{"compound": "C", "space_group": "Fd-3m", "system": "Ca_{C}, net charge -2 e", "method": "HSE06 hybrid DFT", "remark": "from a small supercell, whose images affect the defect strongly", "diagonal element of the isotropic on-site force-constant matrix of Ca [eV/Å²]": 29.7}
{"compound": "zinc-blende InAs", "space_group": "F-43m", "system": "Ca on In's site, charge -1", "method": "DFT (PBEsol)", "remark": "the host's gap nearly or wholly closes in this functional", "diagonal element of the isotropic on-site force-constant matrix of Ca [eV/Å²]": 6.2}